First-principles data

We ran AK13 on Zn2GeSiP4 [I-4, No. 82] and found that its hole conductivity effective mass (directional harmonic mean) is 0.385 m_e.
When zinc fluorotitanate [Fm-3m, No. 225] is calculated with r2SCAN (remark: doubtful), the hole conductivity effective mass (directional harmonic mean) is 1.227 m_e.
When SnMg3SeTe3 [Pmm2, No. 25] is calculated with optB88-vdW, the hole conductivity effective mass (directional harmonic mean) is 0.757 m_e.
When ordered Al0.75In0.25O [Amm2, No. 38] is calculated with PBEsol, the hole conductivity effective mass (directional harmonic mean) is 0.955 m_e and the highest phonon frequency at q = 0 for the cell used in the calculation is 700.4 1/cm.
When BaSr3Ca2O6 [C2/m, No. 12] is calculated with LDA (remark: doubtful), the hole conductivity effective mass (directional harmonic mean) is 0.764 m_e.
When CaRhO6Cl [P312] is calculated with r2SCAN, the hole conductivity effective mass (directional harmonic mean) is 2.241 m_e.
We ran LDA on sodium hexafluoroantimonate(V) [R-3, No. 148] (on the lattice of NaBiF6) (remark: doubtful) and found that its hole conductivity effective mass (directional harmonic mean) is 6.931 m_e.
We ran r2SCAN on Al5As3Bi2 [R3m, No. 160] (remark: doubtful: the gap is so narrow that the bands may be inverted) and found that its hole conductivity effective mass (directional harmonic mean) is 0.135 m_e.